[HSE06] near-interface V_Ge in a SiO₂/Si₀.₇₅Ge₀.₂₅(110) stack (Si₀.₇₅Ge₀.₂₅ strained to the Si lattice), in the Si₀.₇₅Ge₀.₂₅, 4.8 Å away from interface 1, site bonded to 1 germanium and 3 silicon atoms (remark: one site in one model; shallow levels aren't counted; a nearby site is lower; a lower state of another sort isn't counted; the carrier is trapped on other atoms nearby): stable charge with the Fermi level at the VBM of Si0.75Ge0.25 = 0.00 e, stable charge with the Fermi level at the CBM of Si0.75Ge0.25 = -2 e